We ran GGA-PBE on the (11-20) facet of trigonal cobalt zinc silicide (Co3ZnSi5) [P3m1] (5.7 Å film) and found that its density of states within about 0.2 eV of the Fermi energy is 0.595 states/eV per atom.
When tetragonal ordered Zr0.5Ti0.5N(110) [P4/mmm] (4.4 Å film) is calculated with DFT-LDA, the density of states within about 0.2 eV of the Fermi energy is 0.522 states/eV per atom.
When the (11-20) facet of trigonal tantalum vanadium carbide (TaVC) [P3m1] (4.5 Å film) is calculated with GGA-PBEsol, the density of states within about 0.2 eV of the Fermi energy is 0.913 states/eV per atom.
We ran GGA-PBE on the (100) surface of WMoGe2Si2 [Cmmm] (4.7 Å film) and found that its density of states within about 0.2 eV of the Fermi energy is 0.715 states/eV per atom.